DD-PBE0 on HSE06 geometries run on zinc-blende Si0.5Ge0.5, defect pair of interstitial H and interstitial O (H_i–O_i), an ordered alloy, charge 0, spin 1/2, about Cs symmetry, nucleus: Ge with 4 Si at 2.40 Å, 3.85 Å from the atom with the most spin (remark: this charge is never the stable one; the isotropic part lacks core polarization) finished: isotropic ⁷³Ge hyperfine coupling a = -19.8 MHz, axial ⁷³Ge hyperfine coupling b (A∥ = a + 2b) = -2.47 MHz